DFT results

According to r2SCAN+rVV10, a gain peak (mostly the O-H stretch of hydrogen-bonded OH bonded to Si) in the infrared difference spectrum (after less before, reacting groups only, field normal to the surface, 20 cm-1 line width) of the step O-H* + Hf(MeCp)2Me(OMe) → O-Hf(MeCp)2Me* + MeOH on α-cristobalite SiO2(101) with 4.9 single silanols per nm² (1.6 nm² cell) (remark: not checked against measurements; the product may have lower forms) has an IR intensity gained per cell (single-line equivalent at equal height) of 190 km/mol.